Relaxed structures from a DFT study of these cases:
- a 2-atom Mn cluster on bare RuO2(110)
- a single Mn adatom on bare RuO2(110)
- a 3-atom Mn cluster on bare RuO2(110)
- a 4-atom Mn cluster on bare RuO2(110)
- a 5-atom Mn cluster on bare RuO2(110)
- a 6-atom Mn cluster on bare RuO2(110)

They can include metastable forms and reference structures, such as a clean host or a free molecule. Learned potentials proposed many of the starting structures, and made any amorphous part.

A slab (Mn5O72Ru36, net moment 6.9 μB), relaxed in r2SCAN+rVV10 with the first 36 atoms held:
113
Lattice="11.253 0 0 -4.1649 10.4539 0 0 0 27.3" pbc="T T F"
O 0 0 2
O 8.684 1.742 2
O 6.114 3.484 2
O 3.544 5.227 2
O 0.975 6.969 2
O -1.595 8.711 2
O 2.367 0.725 3.229
Ru 4.342 0.871 3.229
Ru 9.968 0.871 3.229
O 6.316 1.017 3.229
O -0.202 2.467 3.229
Ru 1.772 2.613 3.229
Ru 7.399 2.613 3.229
O 3.747 2.759 3.229
O 8.481 4.21 3.229
Ru -0.797 4.356 3.229
Ru 4.829 4.356 3.229
O 1.177 4.502 3.229
O 5.912 5.952 3.229
Ru 2.259 6.098 3.229
Ru 7.886 6.098 3.229
O -1.393 6.244 3.229
O 3.342 7.694 3.229
Ru -0.31 7.84 3.229
Ru 5.316 7.84 3.229
O 7.291 7.986 3.229
O 0.772 9.437 3.229
Ru -2.88 9.582 3.229
Ru 2.747 9.582 3.229
O 4.721 9.728 3.229
O 0 0 4.457
O 8.684 1.742 4.457
O 6.114 3.484 4.457
O 3.544 5.227 4.457
O 0.975 6.969 4.457
O -1.595 8.711 4.457
O 4.35 0.872 5.107
O 1.779 2.617 5.103
O -0.792 4.361 5.103
O 7.89 6.103 5.101
O 5.318 7.85 5.102
O 2.744 9.585 5.108
Ru 3.065 1.741 6.332
Ru 0.494 3.488 6.328
Ru -2.08 5.232 6.331
Ru 6.597 6.98 6.323
Ru 4.026 8.723 6.347
Ru 1.476 10.448 6.35
Ru 0.005 0.005 6.407
O 1.98 0.15 6.373
O 6.716 1.6 6.397
Ru 8.691 1.746 6.405
O -0.587 1.893 6.369
O 4.143 3.339 6.379
Ru 6.115 3.492 6.406
O 8.09 3.636 6.379
O 1.576 5.083 6.385
Ru 3.55 5.23 6.405
O 5.52 5.38 6.364
O -0.999 6.829 6.399
Ru 0.98 6.971 6.418
O 2.95 7.117 6.379
O 7.682 8.571 6.384
Ru -1.596 8.718 6.418
O 0.38 8.858 6.392
O 5.115 10.314 6.389
O 5.296 7.833 7.55
O 4.339 0.866 7.584
O 1.774 2.615 7.576
O -0.79 4.357 7.57
O 7.884 6.096 7.564
O 2.735 9.565 7.591
O 0.044 0.024 8.334
O 8.726 1.782 8.325
O 6.091 3.527 8.345
O 3.573 5.214 8.335
O 0.989 6.977 8.349
O -1.617 8.755 8.369
Ru 4.305 0.911 9.442
Ru 1.771 2.633 9.433
Ru -0.766 4.364 9.429
Ru 7.922 6.091 9.423
Ru 7.422 2.689 9.543
Ru 5.405 7.782 9.474
O 4.783 9.723 9.499
Ru 10.016 0.917 9.554
O 6.306 1.057 9.564
O 3.713 2.77 9.629
O 8.535 4.233 9.586
O 1.189 4.506 9.627
Ru 2.277 6.069 9.562
O -1.374 6.225 9.578
O 3.413 7.668 9.557
Ru -0.354 7.835 9.589
O 7.328 7.954 9.624
Ru 2.802 9.593 9.569
O 2.351 0.774 9.675
O -0.18 2.495 9.655
Ru 4.838 4.355 9.684
O 5.978 5.927 9.663
O 0.756 9.472 9.706
Ru -2.894 9.598 9.701
O 6.09 3.45 10.791
O -1.627 8.726 10.788
O 8.647 1.688 10.879
O 3.628 5.304 10.937
O 1.069 7.071 10.896
O 6.989 10.328 10.932
Mn 5.287 9.492 11.443
Mn 7.022 0.937 11.474
Mn 1.457 8.809 11.496
Mn 3.767 7.127 11.598
Mn 3.317 9.462 13.156

A slab (Mn5O72Ru36, net moment 2.1 μB), relaxed in RPBE with the first 36 atoms held:
113
Lattice="11.253 0 0 -4.1649 10.4539 0 0 0 27.3" pbc="T T F"
O 0 0 2
O 8.684 1.742 2
O 6.114 3.484 2
O 3.544 5.227 2
O 0.975 6.969 2
O -1.595 8.711 2
O 2.367 0.725 3.229
Ru 4.342 0.871 3.229
Ru 9.968 0.871 3.229
O 6.316 1.017 3.229
O -0.202 2.467 3.229
Ru 1.772 2.613 3.229
Ru 7.399 2.613 3.229
O 3.747 2.759 3.229
O 8.481 4.21 3.229
Ru -0.797 4.356 3.229
Ru 4.829 4.356 3.229
O 1.177 4.502 3.229
O 5.912 5.952 3.229
Ru 2.259 6.098 3.229
Ru 7.886 6.098 3.229
O -1.393 6.244 3.229
O 3.342 7.694 3.229
Ru -0.31 7.84 3.229
Ru 5.316 7.84 3.229
O 7.291 7.986 3.229
O 0.772 9.437 3.229
Ru -2.88 9.582 3.229
Ru 2.747 9.582 3.229
O 4.721 9.728 3.229
O 0 0 4.457
O 8.684 1.742 4.457
O 6.114 3.484 4.457
O 3.544 5.227 4.457
O 0.975 6.969 4.457
O -1.595 8.711 4.457
O 1.781 2.617 5.149
O -0.788 4.358 5.147
O 7.895 6.094 5.141
O 5.314 7.846 5.143
O 4.346 0.876 5.156
O 2.739 9.589 5.152
Ru 0.004 0 6.448
Ru 5.634 -0.001 6.417
O 1.975 0.144 6.432
Ru 3.064 1.741 6.402
O -0.591 1.886 6.43
O 4.146 3.345 6.444
Ru 0.495 3.486 6.397
O 8.089 3.623 6.443
Ru -2.075 5.226 6.391
O 5.517 5.373 6.428
Ru 6.596 6.976 6.378
O 2.944 7.114 6.439
O 7.686 8.571 6.435
Ru 4.022 8.718 6.402
O 5.115 10.312 6.437
O 6.721 1.603 6.46
Ru 8.692 1.741 6.469
Ru 6.116 3.489 6.465
O 1.575 5.091 6.451
Ru 3.547 5.23 6.466
O -0.995 6.835 6.459
Ru 0.976 6.974 6.474
Ru -1.597 8.718 6.481
O 0.375 8.855 6.454
O 7.891 6.096 7.635
O 5.305 7.83 7.627
O 4.335 0.864 7.688
O 1.774 2.616 7.671
O -0.784 4.349 7.664
O 2.734 9.58 7.678
O 0.026 0.015 8.407
O 8.722 1.766 8.442
O 6.099 3.506 8.444
O 3.56 5.219 8.431
O 0.965 6.991 8.454
O -1.612 8.756 8.473
Ru 7.925 6.088 9.532
Ru 4.297 0.908 9.602
Ru 1.773 2.631 9.571
Ru -0.764 4.357 9.575
O 3.384 7.672 9.645
Ru 5.386 7.779 9.615
O 4.784 9.703 9.63
Ru 10.047 0.888 9.71
Ru 7.423 2.68 9.693
O 8.532 4.233 9.693
O 1.186 4.507 9.744
Ru 2.264 6.081 9.693
O -1.379 6.218 9.686
Ru -0.366 7.839 9.742
O 7.318 7.942 9.72
Ru 2.798 9.583 9.706
O 2.336 0.771 9.815
O 6.289 1.043 9.776
O -0.171 2.493 9.769
O 3.716 2.768 9.762
Ru 4.842 4.357 9.797
O 5.981 5.935 9.762
Ru -2.936 9.602 9.814
O 0.762 9.483 9.906
O 6.116 3.48 10.912
O -1.641 8.711 10.892
O 8.695 1.732 11.053
O 3.654 5.312 11.087
O 1.03 7.053 11.089
O 6.933 10.28 11.159
Mn 5.204 9.419 11.581
Mn 7.181 0.816 11.653
Mn 1.563 8.743 11.7
Mn 3.81 7.106 11.758
Mn 3.39 9.415 13.32

A slab (Mn6O72Ru36, net moment 12.9 μB), relaxed in PBEsol with the first 36 atoms held:
114
Lattice="11.253 0 0 -4.1649 10.4539 0 0 0 27.3" pbc="T T F"
O 0 0 2
O 8.684 1.742 2
O 6.114 3.484 2
O 3.544 5.227 2
O 0.975 6.969 2
O -1.595 8.711 2
O 2.367 0.725 3.229
Ru 4.342 0.871 3.229
Ru 9.968 0.871 3.229
O 6.316 1.017 3.229
O -0.202 2.467 3.229
Ru 1.772 2.613 3.229
Ru 7.399 2.613 3.229
O 3.747 2.759 3.229
O 8.481 4.21 3.229
Ru -0.797 4.356 3.229
Ru 4.829 4.356 3.229
O 1.177 4.502 3.229
O 5.912 5.952 3.229
Ru 2.259 6.098 3.229
Ru 7.886 6.098 3.229
O -1.393 6.244 3.229
O 3.342 7.694 3.229
Ru -0.31 7.84 3.229
Ru 5.316 7.84 3.229
O 7.291 7.986 3.229
O 0.772 9.437 3.229
Ru -2.88 9.582 3.229
Ru 2.747 9.582 3.229
O 4.721 9.728 3.229
O 0 0 4.457
O 8.684 1.742 4.457
O 6.114 3.484 4.457
O 3.544 5.227 4.457
O 0.975 6.969 4.457
O -1.595 8.711 4.457
O 4.351 0.884 5.108
O 1.777 2.635 5.108
O -0.785 4.373 5.116
O 7.905 6.11 5.108
O 5.325 7.853 5.108
O 2.754 9.593 5.109
Ru 5.63 0.003 6.321
Ru 3.065 1.753 6.314
Ru 0.494 3.499 6.33
O 8.09 3.639 6.348
Ru -2.071 5.238 6.33
Ru 6.608 6.98 6.314
Ru 4.034 8.715 6.321
Ru 0.011 0.014 6.389
O 1.979 0.153 6.352
O 6.724 1.614 6.387
Ru 8.694 1.757 6.362
O -0.587 1.892 6.35
O 4.156 3.354 6.393
Ru 6.123 3.499 6.39
O 1.591 5.099 6.4
Ru 3.56 5.235 6.405
O 5.524 5.379 6.354
O -0.991 6.849 6.397
Ru 0.982 6.979 6.391
O 2.949 7.113 6.365
O 7.692 8.586 6.395
Ru -1.593 8.729 6.405
O 0.378 8.856 6.368
O 5.125 10.328 6.384
O 4.328 0.866 7.529
O 1.777 2.621 7.54
O 7.892 6.105 7.54
O 5.317 7.825 7.529
O 2.735 9.565 7.523
O -0.788 4.368 7.572
O 0.079 0.064 8.335
O 8.781 1.885 8.267
O 6.144 3.58 8.336
O 0.964 6.953 8.322
O 3.622 5.274 8.355
O -1.58 8.801 8.356
O 6.34 1.088 9.313
O 4.779 9.777 9.313
Ru 1.801 2.671 9.405
Ru 7.929 6.146 9.405
Ru 4.328 0.988 9.477
Ru 10.044 0.991 9.479
Ru 7.483 2.727 9.48
Ru -0.754 4.42 9.461
O 1.205 4.513 9.545
Ru 2.271 6.082 9.535
O -1.393 6.274 9.544
O 3.388 7.745 9.515
Ru -0.329 7.845 9.536
Ru 5.43 7.87 9.477
O 0.803 9.498 9.516
Ru 2.796 9.654 9.503
O -0.154 2.563 9.636
O 3.746 2.835 9.602
O 8.552 4.29 9.637
Ru 4.889 4.398 9.631
O 7.362 8.014 9.603
Ru -2.863 9.654 9.631
O 2.364 0.829 9.663
O 6.009 5.987 9.661
O 6.093 3.263 10.808
O 0.848 6.781 10.793
O 6.889 10.352 10.807
O 8.558 1.556 10.878
O 3.69 5.451 10.881
O -1.442 8.929 10.881
Mn 6.489 1.329 11.175
Mn 4.94 10.012 11.175
Mn 3.841 7.288 11.278
Mn 0.208 9.751 11.279
Mn 2.594 9.363 12.049
Mn 1.356 7.533 12.318

A slab (Mn6O72Ru36, net moment 2.5 μB), relaxed in PBEsol with the first 36 atoms held:
114
Lattice="11.253 0 0 -4.1649 10.4539 0 0 0 27.3" pbc="T T F"
O 0 0 2
O 8.684 1.742 2
O 6.114 3.484 2
O 3.544 5.227 2
O 0.975 6.969 2
O -1.595 8.711 2
O 2.367 0.725 3.229
Ru 4.342 0.871 3.229
Ru 9.968 0.871 3.229
O 6.316 1.017 3.229
O -0.202 2.467 3.229
Ru 1.772 2.613 3.229
Ru 7.399 2.613 3.229
O 3.747 2.759 3.229
O 8.481 4.21 3.229
Ru -0.797 4.356 3.229
Ru 4.829 4.356 3.229
O 1.177 4.502 3.229
O 5.912 5.952 3.229
Ru 2.259 6.098 3.229
Ru 7.886 6.098 3.229
O -1.393 6.244 3.229
O 3.342 7.694 3.229
Ru -0.31 7.84 3.229
Ru 5.316 7.84 3.229
O 7.291 7.986 3.229
O 0.772 9.437 3.229
Ru -2.88 9.582 3.229
Ru 2.747 9.582 3.229
O 4.721 9.728 3.229
O 0 0 4.457
O 8.684 1.742 4.457
O 6.114 3.484 4.457
O 3.544 5.227 4.457
O 0.975 6.969 4.457
O -1.595 8.711 4.457
O 4.33 0.864 5.095
O 1.753 2.622 5.1
O -0.815 4.362 5.111
O 7.888 6.092 5.112
O 5.334 7.824 5.102
O 2.754 9.566 5.096
Ru 3.038 1.744 6.293
Ru 0.478 3.49 6.313
Ru 9.163 5.224 6.332
Ru 6.612 6.962 6.325
Ru 4.042 8.695 6.295
Ru 1.457 10.447 6.283
O 1.965 0.133 6.379
O 6.708 1.599 6.362
Ru 8.68 1.734 6.406
O -0.604 1.878 6.386
O 4.136 3.341 6.359
Ru 6.106 3.477 6.392
O 8.078 3.615 6.389
O 1.575 5.085 6.373
Ru 3.541 5.219 6.409
O 5.51 5.359 6.382
O -0.996 6.825 6.375
Ru 0.971 6.963 6.41
O 2.942 7.101 6.387
O 7.687 8.573 6.381
Ru -1.595 8.705 6.398
O 0.371 8.842 6.378
O 5.118 10.309 6.37
Ru 7.084 10.452 6.413
O 4.332 0.873 7.468
O 1.753 2.631 7.501
O 5.337 7.83 7.536
O 2.768 9.586 7.466
O -0.798 4.369 7.558
O 7.887 6.098 7.573
O 8.689 1.722 8.349
O 6.11 3.503 8.316
O -1.643 8.632 8.336
O 3.534 5.217 8.351
O 0.955 6.913 8.357
O 7.054 10.439 8.363
O 0.812 9.394 9.317
O 2.349 0.708 9.387
Ru 4.346 0.824 9.418
O 6.331 0.965 9.362
Ru -0.859 4.337 9.434
Ru 5.38 7.778 9.408
Ru 2.881 9.519 9.392
Ru 1.695 2.583 9.478
Ru 7.39 2.612 9.529
O 3.716 2.719 9.46
Ru 7.872 6.068 9.457
O 3.445 7.646 9.526
Ru 9.94 0.861 9.616
O -0.279 2.491 9.569
O 8.457 4.2 9.576
Ru 4.832 4.351 9.552
O 5.933 5.909 9.595
Ru 2.28 6.119 9.6
Ru -0.352 7.776 9.552
Ru -2.903 9.549 9.559
O 4.788 9.645 9.621
O -1.444 6.199 9.704
O 7.311 7.95 9.655
O 1.103 4.51 9.769
O 8.441 1.509 10.831
O 0.145 0.199 10.866
O 5.936 3.163 10.899
O 3.506 5.141 10.874
O -1.459 8.987 10.898
O 1.044 7.001 10.979
Mn 1.331 8.765 10.956
Mn 6.664 0.825 11.323
Mn 1.695 1.1 11.383
Mn 4.333 2.334 11.35
Mn 2.247 3.88 11.409
Mn -0.262 10.19 11.613

A slab (Mn6O72Ru36, net moment 3.6 μB), relaxed in PBEsol with the first 36 atoms held:
114
Lattice="11.253 0 0 -4.1649 10.4539 0 0 0 27.3" pbc="T T F"
O 0 0 2
O 8.684 1.742 2
O 6.114 3.484 2
O 3.544 5.227 2
O 0.975 6.969 2
O -1.595 8.711 2
O 2.367 0.725 3.229
Ru 4.342 0.871 3.229
Ru 9.968 0.871 3.229
O 6.316 1.017 3.229
O -0.202 2.467 3.229
Ru 1.772 2.613 3.229
Ru 7.399 2.613 3.229
O 3.747 2.759 3.229
O 8.481 4.21 3.229
Ru -0.797 4.356 3.229
Ru 4.829 4.356 3.229
O 1.177 4.502 3.229
O 5.912 5.952 3.229
Ru 2.259 6.098 3.229
Ru 7.886 6.098 3.229
O -1.393 6.244 3.229
O 3.342 7.694 3.229
Ru -0.31 7.84 3.229
Ru 5.316 7.84 3.229
O 7.291 7.986 3.229
O 0.772 9.437 3.229
Ru -2.88 9.582 3.229
Ru 2.747 9.582 3.229
O 4.721 9.728 3.229
O 0 0 4.457
O 8.684 1.742 4.457
O 6.114 3.484 4.457
O 3.544 5.227 4.457
O 0.975 6.969 4.457
O -1.595 8.711 4.457
O 4.344 0.87 5.113
O 1.788 2.602 5.107
O -0.779 4.349 5.1
O 7.888 6.104 5.096
O 5.299 7.851 5.1
O 2.731 9.592 5.11
Ru 5.62 0.002 6.33
Ru 3.064 1.734 6.326
Ru 0.499 3.48 6.307
Ru -2.071 5.231 6.287
Ru 6.592 6.98 6.29
Ru 4.022 8.715 6.311
Ru 11.25 0.001 6.413
O 1.966 0.137 6.384
O 6.716 1.606 6.384
Ru 8.685 1.745 6.403
O -0.599 1.882 6.378
O 4.147 3.346 6.377
Ru 6.117 3.489 6.388
O 8.086 3.627 6.364
O 1.58 5.088 6.387
Ru 3.55 5.226 6.407
O 5.515 5.369 6.36
O -0.99 6.832 6.368
Ru 0.976 6.969 6.407
O 2.945 7.104 6.377
O 7.686 8.576 6.372
Ru -1.596 8.71 6.399
O 0.374 8.847 6.379
O 5.118 10.316 6.381
O 1.784 2.6 7.54
O -0.786 4.342 7.49
O 7.887 6.106 7.459
O 5.291 7.851 7.5
O 2.73 9.576 7.55
O 4.339 0.865 7.571
O 8.691 1.729 8.347
O 6.087 3.47 8.312
O -1.556 8.761 8.327
O -0.003 0.027 8.365
O 3.55 5.218 8.357
O 1.003 6.994 8.351
Ru 1.827 2.574 9.413
O 8.527 4.21 9.373
Ru -0.721 4.282 9.445
O 5.932 5.979 9.435
Ru 7.936 6.101 9.405
O -1.33 6.216 9.39
O 7.295 8 9.382
Ru 2.729 9.634 9.425
Ru 4.352 0.88 9.456
Ru 7.387 2.612 9.519
O 1.229 4.426 9.533
Ru 5.313 7.904 9.48
O 2.398 0.713 9.645
Ru 9.963 0.893 9.612
O 6.305 1.031 9.583
O -0.122 2.436 9.604
O 3.772 2.744 9.612
Ru 4.835 4.335 9.552
Ru 2.237 6.055 9.579
Ru -0.291 7.879 9.554
O 0.774 9.468 9.635
Ru -2.856 9.6 9.557
O 4.662 9.776 9.577
O 3.295 7.744 9.749
O 8.787 2.017 10.824
O 3.597 5.278 10.866
O 0.883 6.818 10.865
O -1.792 8.451 10.886
O 6.956 10.245 10.86
O 6.427 3.797 10.975
Mn 8.653 3.906 11.346
Mn 6.476 5.615 11.31
Mn -0.542 5.744 11.362
Mn 4.272 6.923 11.401
Mn 6.656 8.485 11.395
Mn -2.559 6.905 11.573

A slab (Mn6O72Ru36, net moment 4.9 μB), relaxed in PBEsol with the first 36 atoms held:
114
Lattice="11.253 0 0 -4.1649 10.4539 0 0 0 27.3" pbc="T T F"
O 0 0 2
O 8.684 1.742 2
O 6.114 3.484 2
O 3.544 5.227 2
O 0.975 6.969 2
O -1.595 8.711 2
O 2.367 0.725 3.229
Ru 4.342 0.871 3.229
Ru 9.968 0.871 3.229
O 6.316 1.017 3.229
O -0.202 2.467 3.229
Ru 1.772 2.613 3.229
Ru 7.399 2.613 3.229
O 3.747 2.759 3.229
O 8.481 4.21 3.229
Ru -0.797 4.356 3.229
Ru 4.829 4.356 3.229
O 1.177 4.502 3.229
O 5.912 5.952 3.229
Ru 2.259 6.098 3.229
Ru 7.886 6.098 3.229
O -1.393 6.244 3.229
O 3.342 7.694 3.229
Ru -0.31 7.84 3.229
Ru 5.316 7.84 3.229
O 7.291 7.986 3.229
O 0.772 9.437 3.229
Ru -2.88 9.582 3.229
Ru 2.747 9.582 3.229
O 4.721 9.728 3.229
O 0 0 4.457
O 8.684 1.742 4.457
O 6.114 3.484 4.457
O 3.544 5.227 4.457
O 0.975 6.969 4.457
O -1.595 8.711 4.457
O 4.347 0.873 5.115
O 1.787 2.603 5.102
O -0.796 4.347 5.098
O 7.876 6.103 5.104
O 5.309 7.848 5.107
O 2.743 9.594 5.111
Ru 5.624 0.003 6.33
Ru 3.064 1.735 6.327
Ru 0.496 3.477 6.294
Ru 9.167 5.226 6.295
Ru 6.583 6.982 6.317
Ru 4.035 8.713 6.321
Ru -0.001 0.002 6.419
O 1.964 0.141 6.372
O 6.719 1.603 6.384
Ru 8.685 1.741 6.413
O -0.6 1.879 6.378
O 4.137 3.35 6.377
Ru 6.108 3.486 6.392
O 8.075 3.623 6.38
O 1.576 5.086 6.364
Ru 3.54 5.23 6.397
O 5.51 5.366 6.375
O -0.991 6.832 6.365
Ru 0.981 6.967 6.384
O 2.951 7.108 6.352
O 7.685 8.577 6.379
Ru -1.597 8.712 6.376
O 0.377 8.848 6.365
O 5.122 10.317 6.391
O 1.776 2.601 7.528
O -0.784 4.345 7.479
O 7.884 6.126 7.489
O 5.294 7.84 7.549
O 2.746 9.581 7.537
O 4.345 0.87 7.578
O 6.058 3.417 8.319
O 3.526 5.278 8.345
O 1.059 6.985 8.309
O -1.551 8.792 8.286
O 11.249 0.005 8.386
O 8.712 1.731 8.363
O 8.605 4.182 9.306
O -1.294 6.24 9.266
Ru 1.8 2.585 9.39
Ru -0.632 4.314 9.395
Ru 8.004 6.07 9.415
Ru 2.767 9.616 9.398
Ru 4.354 0.877 9.475
Ru 4.764 4.296 9.538
O 5.955 5.94 9.475
Ru -0.227 7.922 9.465
O 7.325 7.955 9.515
O 2.409 0.725 9.598
Ru 9.983 0.895 9.639
O 6.311 1.004 9.621
O -0.12 2.436 9.605
Ru 7.368 2.595 9.554
O 3.704 2.717 9.583
O 1.265 4.473 9.61
Ru 2.256 6.13 9.616
Ru 5.284 7.875 9.568
O 0.819 9.487 9.586
Ru -2.824 9.593 9.563
O 4.688 9.772 9.636
O 3.311 7.764 9.654
O 0.769 6.824 10.781
O -1.605 8.492 10.797
O 8.843 2.085 10.858
O 5.941 3.277 10.925
Mn 6.541 4.94 10.934
O 3.647 5.42 10.88
O 7.012 10.291 10.881
Mn 8.832 3.958 11.113
Mn -1.204 6.5 11.192
Mn 6.865 8.464 11.285
Mn 4.953 6.489 11.643
Mn 7.714 6.358 12.234

A slab (Mn6O72Ru36, net moment 1.2 μB), relaxed in PBEsol with the first 36 atoms held:
114
Lattice="11.253 0 0 -4.1649 10.4539 0 0 0 27.3" pbc="T T F"
O 0 0 2
O 8.684 1.742 2
O 6.114 3.484 2
O 3.544 5.227 2
O 0.975 6.969 2
O -1.595 8.711 2
O 2.367 0.725 3.229
Ru 4.342 0.871 3.229
Ru 9.968 0.871 3.229
O 6.316 1.017 3.229
O -0.202 2.467 3.229
Ru 1.772 2.613 3.229
Ru 7.399 2.613 3.229
O 3.747 2.759 3.229
O 8.481 4.21 3.229
Ru -0.797 4.356 3.229
Ru 4.829 4.356 3.229
O 1.177 4.502 3.229
O 5.912 5.952 3.229
Ru 2.259 6.098 3.229
Ru 7.886 6.098 3.229
O -1.393 6.244 3.229
O 3.342 7.694 3.229
Ru -0.31 7.84 3.229
Ru 5.316 7.84 3.229
O 7.291 7.986 3.229
O 0.772 9.437 3.229
Ru -2.88 9.582 3.229
Ru 2.747 9.582 3.229
O 4.721 9.728 3.229
O 0 0 4.457
O 8.684 1.742 4.457
O 6.114 3.484 4.457
O 3.544 5.227 4.457
O 0.975 6.969 4.457
O -1.595 8.711 4.457
O 4.335 0.868 5.113
O 1.775 2.603 5.11
O -0.791 4.35 5.11
O 7.894 6.092 5.107
O 5.316 7.842 5.097
O 2.729 9.591 5.098
Ru 5.615 0.005 6.325
Ru 3.058 1.736 6.327
Ru 0.483 3.482 6.323
Ru -2.067 5.217 6.32
Ru 6.605 6.965 6.3
Ru 4.021 8.714 6.287
Ru 11.248 -0.001 6.406
O 1.962 0.136 6.379
O 6.715 1.603 6.368
Ru 8.679 1.74 6.411
O -0.601 1.878 6.38
O 4.143 3.345 6.368
Ru 6.112 3.482 6.366
O 8.082 3.622 6.375
O 1.569 5.083 6.363
Ru 3.54 5.221 6.406
O 5.511 5.36 6.373
O -0.992 6.829 6.378
Ru 0.979 6.961 6.4
O 2.941 7.107 6.368
O 7.695 8.572 6.379
Ru -1.59 8.709 6.392
O 0.382 8.84 6.379
O 5.116 10.312 6.369
O 1.779 2.617 7.533
O 7.891 6.075 7.507
O 5.3 7.848 7.472
O 2.74 9.6 7.518
O 4.338 0.871 7.578
O -0.781 4.353 7.557
O 8.715 1.742 8.338
O 6.06 3.405 8.286
O 3.479 5.231 8.329
O -1.542 8.776 8.317
O 11.227 0.006 8.351
O 0.988 6.907 8.355
O 5.809 5.975 9.299
O 7.158 8.02 9.332
Ru 1.77 2.591 9.394
Ru 7.757 6.12 9.445
Ru 5.141 7.916 9.396
Ru 2.711 9.609 9.379
Ru 4.322 0.863 9.481
Ru 7.302 2.588 9.525
O 8.438 4.225 9.546
Ru 4.815 4.256 9.491
O -1.453 6.255 9.505
Ru -0.25 7.891 9.547
O 2.366 0.747 9.609
Ru 9.958 0.878 9.605
O 6.263 1.008 9.576
O -0.155 2.44 9.606
O 3.728 2.713 9.627
Ru -0.767 4.32 9.562
O 1.213 4.432 9.645
Ru 2.26 6.062 9.627
O 3.232 7.73 9.617
O 0.811 9.472 9.575
Ru -2.852 9.609 9.551
O 4.63 9.782 9.611
O 3.776 5.421 10.843
O 6.932 10.191 10.823
O 8.758 1.931 10.853
O 0.803 6.721 10.893
Mn -2.05 7.332 10.907
O -1.401 8.968 10.907
Mn 5.535 6.027 11.114
Mn 6.897 8.32 11.178
Mn 8.841 3.701 11.28
Mn -0.507 5.683 11.704
Mn 7.921 5.984 12.241
O 9.316 4.815 12.671

A slab (Mn6O72Ru36, net moment 9.2 μB), relaxed in r2SCAN+rVV10 with the first 36 atoms held:
114
Lattice="11.253 0 0 -4.1649 10.4539 0 0 0 27.3" pbc="T T F"
O 0 0 2
O 8.684 1.742 2
O 6.114 3.484 2
O 3.544 5.227 2
O 0.975 6.969 2
O -1.595 8.711 2
O 2.367 0.725 3.229
Ru 4.342 0.871 3.229
Ru 9.968 0.871 3.229
O 6.316 1.017 3.229
O -0.202 2.467 3.229
Ru 1.772 2.613 3.229
Ru 7.399 2.613 3.229
O 3.747 2.759 3.229
O 8.481 4.21 3.229
Ru -0.797 4.356 3.229
Ru 4.829 4.356 3.229
O 1.177 4.502 3.229
O 5.912 5.952 3.229
Ru 2.259 6.098 3.229
Ru 7.886 6.098 3.229
O -1.393 6.244 3.229
O 3.342 7.694 3.229
Ru -0.31 7.84 3.229
Ru 5.316 7.84 3.229
O 7.291 7.986 3.229
O 0.772 9.437 3.229
Ru -2.88 9.582 3.229
Ru 2.747 9.582 3.229
O 4.721 9.728 3.229
O 0 0 4.457
O 8.684 1.742 4.457
O 6.114 3.484 4.457
O 3.544 5.227 4.457
O 0.975 6.969 4.457
O -1.595 8.711 4.457
O 4.343 0.867 5.094
O 1.767 2.629 5.096
O -0.804 4.361 5.102
O 7.889 6.105 5.105
O 5.325 7.841 5.104
O 2.761 9.581 5.099
Ru 3.054 1.75 6.315
Ru 0.499 3.49 6.329
Ru -2.08 5.233 6.334
Ru 6.602 6.97 6.335
Ru 4.029 8.719 6.336
Ru 1.467 10.448 6.321
Ru 0.003 0.006 6.429
O 1.976 0.149 6.377
O 6.712 1.597 6.391
Ru 8.687 1.747 6.423
O -0.589 1.894 6.386
O 4.141 3.343 6.377
Ru 6.115 3.486 6.415
O 8.092 3.635 6.39
O 1.575 5.086 6.389
Ru 3.55 5.231 6.41
O 5.522 5.375 6.376
O -0.996 6.826 6.39
Ru 0.979 6.976 6.417
O 2.952 7.118 6.379
O 7.682 8.569 6.401
Ru -1.592 8.715 6.412
O 0.38 8.858 6.37
O 5.114 10.313 6.403
O 4.349 0.886 7.501
O 1.762 2.611 7.541
O 2.728 9.54 7.55
O -0.792 4.368 7.577
O 7.888 6.104 7.59
O 5.306 7.827 7.583
O 6.134 3.541 8.349
O -1.584 8.694 8.348
O 0.006 0.006 8.374
O 8.706 1.768 8.368
O 3.559 5.263 8.351
O 0.987 6.967 8.361
Ru 4.361 0.901 9.441
Ru -0.844 4.375 9.433
Ru 7.886 6.117 9.447
Ru 5.379 7.858 9.444
O 2.377 0.741 9.481
O 6.34 1.048 9.47
Ru 1.724 2.618 9.514
O 3.741 2.794 9.498
Ru 2.834 9.627 9.518
Ru 9.983 0.895 9.636
O -0.251 2.514 9.616
Ru 7.416 2.655 9.587
Ru 4.855 4.4 9.595
Ru 2.278 6.107 9.589
Ru -0.317 7.82 9.601
O 0.802 9.439 9.572
Ru -2.862 9.576 9.596
O 4.793 9.72 9.583
O 8.47 4.246 9.666
O 1.119 4.543 9.744
O 5.941 5.969 9.681
O -1.409 6.258 9.661
O 7.313 7.995 9.693
O 3.421 7.696 9.806
O 0.163 0.169 10.918
O 8.566 1.625 10.911
O 5.994 3.29 10.94
O 3.509 5.171 10.943
O -1.46 8.931 10.949
O 1.036 7.018 10.95
Mn 6.979 0.751 11.528
Mn 1.752 1.052 11.519
Mn 4.422 2.365 11.489
Mn 2.137 3.985 11.516
Mn 2.305 8.327 11.523
Mn 0.067 9.924 11.488
